Simulation summary

Formula  Symmetry  System  Method  Remark  Result  measured
α-Li₃N  -  under biaxial strain of +0.5% in the (0001) plane  r2SCAN meta-GGA  doubtful  average electron effective mass 0.35 m0  -
PtNi₂GaAl₂  #65  -  PET-OMat-S (machine-learned potential)  -  shear modulus (VRH average) 44.08 GPa; E_VRH 121.2 GPa  -
MgMnOS  #8  under uniaxial strain of +2.4% in the [100] direction  CHGNet 0.3.0 (machine-learned potential)  -  average volume per atom 14.5 A^3/atom  -
InLiO  P4/mmm  -  DFT-LDA  -  formation energy per atom -1.43 eV per atom  -
LiPSe₂  #9  -  PET-OMAD-S+D3(BJ) (machine-learned potential)  -  average volume per atom 18.3 A^3/atom  -
ordered Sc₀.₈In₀.₂N  #166  -  r2SCAN meta-GGA  -  average electron effective mass 0.41 m0  -
LaAuO₂  #166  -  GGA-PBEsol  -  average volume per atom 19.1 A^3/atom  -
calcite-type MnCO₃  -  -  GGA-PBE  -  a 4.800 Å; unit cell dimension c 15.80 Å; theoretical density 3.633 g/cm^3; ⟨d_NN⟩ 1.478 Å  a = 4.769, c = 15.654 Å (rhodochrosite, natural crystal, about 91 mol% MnCO3 with Fe, Mg, Ca), density 3.7 g/cm³ (hexagonal, 298 K)
FeCoO₄  -  free-standing 2D crystal, +1% in-plane biaxial strain  GGA-PBEsol  -  DOS within ~0.2 eV of E_F 0.615 states/eV per atom; spin polarization ratio near the Fermi energy -82.47 %; maximum site-projected spin moment 1.896 μ_B; strain energy per atom 2.089 meV atom⁻¹; average in-plane stress σ_2D (+ tensile, − compressive) 1.502 N/m  -
MgZnO2  P4/mmm  +1.5% uniaxial strain along [110]  PET-OMat-S (machine-learned potential)  -  strain energy per atom 1.025 meV atom⁻¹; uniaxial stress (tension positive) 2.144 GPa  -
ordered PbZr₀.₅Ti₀.₅O₃  #25  -  GGA-PBE  -  a 4.066 Å; b-axis length 5.776 Å; unit cell dimension c 5.943 Å; theoretical density 7.728 g/cm^3; ⟨d_NN⟩ 2.050 Å  -
Ba₂InTaO₆  #225  -  r2SCAN meta-GGA  -  average volume per atom 14.4 A^3/atom  -